DFT results

monoclinic HfO2 (P21/c), Br on O's site, charge 0, spin 1/2, on the O site with 3 Hf at a mean 2.08 Å, about C1 symmetry, nucleus: Br with 3 Hf at 2.49 to 2.68 Å and 4 O at 2.60 to 2.84 Å, part of the defect, 2.49 Å from the atom with the most spin by r2SCAN on HSE06 geometries => quadrupole coupling eQVzz/h of ⁷⁹Br -85.2 MHz, net spin on the atom (in its Voronoi cell) 0.013 electrons
gallium phosphide (GaP), As incorporated on the Ga sublattice (AsGa), M$_{tot}$ = 1 μ_B at q = +1, M$_{tot}$ = 0 μ_B at q = 0 by hybrid DFT (HSE06) (remark: such energies were too low in their lab check) => vertical emission energy if radiative (electron capture at charge +1) 0.90 eV, vertical photoionization energy (electron release from charge 0) 1.26 eV, vertical emission energy if radiative (hole capture at charge 0) 1.00 eV, vertical photoionization energy (hole release from charge +1) 1.36 eV
third intermediate in the aqueous cleavage of the Si-N bond of SiF3-N(SiH3)2 (a cluster model of silicon nitride) by water (helped by acetic acid), 3 further explicit waters, etchant at 1 mol/L, associative path; at this point: adduct by B3LYP-D4/C-PCM => Si-N distance (bond to the leaving group) 2.003 Å, Si-O distance (new bond) 1.640 Å, angle between the new bond and the bond to the leaving group 87 degrees
cubic La2O3 (Ia-3), B on O's site by r2SCAN with HSE06 band edges (remark: r2SCAN misplaces the host's 4f levels; a charge may not be stable; the host's gap may be too narrow) => transition level above valence band (+4/+3) 3.21 eV, transition level below conduction band (+4/+3) 1.71 eV, transition level above valence band (-1/-2) 4.54 eV, transition level below conduction band (-1/-2) 0.39 eV, transition level above valence band (-2/-3) 4.75 eV, transition level below conduction band (-2/-3) 0.17 eV